Simulation summary

| compound | system | theory | remark | ETS relative to the gas-phase reactant [eV] |
|---|---|---|---|---|
| reaction MoCp2Cl2* → MoCpCl2* + (Cp)* on Mo(110) precovered with 6.8 Cl per nm² | 1.75 nm² cell | RPBE//rev-vdW-DF2 | the path may rise further; any barrier to entering the layer is left out; only an estimate, as no saddle converged | 2.44 |
| reaction IrCp(CO)2* → IrCp(CO)* + CO* on Ir(111) precovered with 1.2 (Cp) per nm² | 1.61 nm² cell | r2SCAN+rVV10//rev-vdW-DF2 | the same calculation in rev-vdW-DF2 missed its lab check on clean surfaces' barriers | -3.42 |
| reaction Ru(CH2CHCH2)2(cod)* → Ru(CH2CHCH2)(CH2CCH2)(cod)* + H* on Ru(0001) precovered with 7.5 CO per nm² | 1.59 nm² cell, cod: 1,5-cyclooctadiene | RPBE//rev-vdW-DF2 | any barrier to entering the layer is left out | 2.10 |